First-principles data

## W2Mo2S3Te5 [Pm], -2.4% biaxial strain in the (001) plane
rev-vdW-DF2 results
remark: doubtful
strain energy: 16.78 meV atom⁻¹

## CrVO4-type PVO4 [Cmcm], no spin
DFT (LDA) results
DOS within ~0.4 eV of EF: 0.759 states/eV per atom

## monoclinic YSc2N3 [C2/m]
PET-MAD-S 1.6 (machine-learned potential) results
ΔEf: -2.1 eV/atom

## monoclinic GeCO4 [C2], under an applied pressure of 7.5 GPa
DFT (LDA) results
theoretical bandgap energy: 3.3 eV

## monoclinic BAl7N8 [Pm]
DFT-PBEsol results
mean atomic volume: 10 Å^3/atom

## cubic LiPtSi [F-43m], biaxially strained by +3% in the (001) plane
DFT-PBEsol results
DOS within ~0.2 eV of EF: 0.441 states/eV per atom
average vF: 8.162 10⁵ m/s
strain energy: 9.048 meV atom⁻¹
average in-plane normal stress (+ tensile, − compressive): 3.465 GPa

## tetragonal Sn2HfBa3O9 [P4/mmm], +0.5% strain applied along the [110] axis
DFT-PBEsol results
hole effective mass mh* harmonically averaged over directions: 1.809 m_0
strain energy: 0.214 meV atom⁻¹
tension-positive uniaxial stress: 1.202 GPa

## orthorhombic CoInBaO4 [P2_12_12_1]
PBE+U results
mean atomic volume: 18 Å^3/atom

## tetragonal PtIrMn6N2 [P4/mmm]
hybrid DFT (HSE06) results
remark: doubtful
theoretical bandgap energy: 0.0 eV

## orthorhombic WVTaN3 [Amm2], under an applied pressure of 3 GPa
vdW-DF-cx results
DOS within ~0.2 eV of EF: 0.406 states/eV per atom

## tetragonal Al2AsSb [P-4m2]
DFT (LDA) results
bulk modulus K: 64 GPa

## Ge2SiN4 [Cc], -4.5% biaxial strain in the (010) plane, other dimensions held
DFT-PBE results
electron band mass: 0.51 m_0